Formula	Space group	Theory	Result	experiment
scandium oxysulfide	#164	LAK	ΔE$_f$ -3.36 eV per atom	Sc2O2S (hexagonal, P63/mmc): formation enthalpy -1828 kJ/mol (298 K)
Ga1 In4 Lu1 N6	#12	DFT-PBEsol	V/N 12.2 A^3/atom	-